- ordered In0.25Al0.75As [P-43m], Co dopant on an In site, ordered alloy: HSE06 distance from the Co atom to its nearest neighbour, As (charge 0) 2.44 Å, displacement of the Co atom from the lattice site (charge 0) 0.01 Å, distance from the Co atom to its nearest neighbour, As (charge -1) 2.44 Å, displacement of the Co atom from the lattice site (charge -1) 0.01 Å